According to r²SCAN, a free-standing 0.23 nm thick (112) film of Al3Ti in I4/mmm (D022 structure, 1 atomic layer, 300 K, current along [11-1]) (remark: not checked against measurements; magnetic here, unlike the bulk, perhaps spuriously) has a ballistic electrical conductance per unit transverse length of 2.73 G₀/nm, a conductance per unit cross-section in the ballistic limit of 0.926 ×10¹⁵ S/m², a ballistic conductance per unit area relative to bulk of 1.79, a (σ/τ)/(σ/τ)_bulk at equal constant τ of 1.83 and a majority-spin fraction of the ballistic conductance of 62 %.

At the HSE level, Al on Si's site next to F on O's site in alpha-quartz SiO2 in P3221 (charge -1, spin 1/2, about C1 symmetry, nucleus: O with 2 Si at 1.60 to 1.63 Å, 1.63 Å from the atom with the most spin) (remark: this charge is never the stable one) shows a ¹⁷O A-tensor eigenvalue of smallest magnitude of -36.6 MHz, a ¹⁷O HFC principal value Aii (second largest in magnitude) of -37.2 MHz, a ¹⁷O HFC principal value Aii (greatest in magnitude) of -52.1 MHz and a core-polarization contribution to the ¹⁷O isotropic hyperfine coupling constant of 3.05 MHz.

At the HSE06 (partly with r²SCAN force constants) + T-matrix and Boltzmann transport level, the O vacancy in bixbyite In₂O₃ (neutral, defect concentration 1 × 10²⁰ cm⁻³) (remark: the same calculation in r2SCAN missed its lab check; a lower structure may have been missed; this charge state may not be the stable one) shows a mean phonon-defect scattering rate τ⁻¹ at a frequency of 0.5 THz of 0.081 ns⁻¹, a mean phonon-defect scattering rate τ⁻¹ at a frequency of 1 THz of 1.6 ns⁻¹, a mean phonon-defect scattering rate τ⁻¹ at a frequency of 1.5 THz of 16 ns⁻¹, a mean phonon-defect scattering rate τ⁻¹ at a frequency of 2 THz of 130 ns⁻¹, a mean phonon-defect scattering rate τ⁻¹ at a frequency of 3 THz of 76 ns⁻¹ and a mean phonon-defect scattering rate τ⁻¹ at a frequency of 4 THz of 60 ns⁻¹.

At the DD-r²SCAN level, fluorine at the nitrogen position (F_{N}) in wurtzite GaN in P6₃mc (μ_tot(q = +2) = 0 μB, μ_tot(q = +1) = 1 μB) (remark: one charge is never the lowest (negative U); one vibration describes it poorly; such values missed their lab check) shows an electron–phonon coupling strength (Huang–Rhys factor) in charge state +2, from the geometry of charge state +1 of 40, a ħω_eff, charge state q = +2, along the +2/+1 configuration coordinate of 31 meV, a ħω_eff, charge state q = +1, along the +2/+1 configuration coordinate of 30 meV and a photoluminescence linewidth at 0 K for recombination of a valence-band hole with the defect in charge state +1 of 0.49 eV.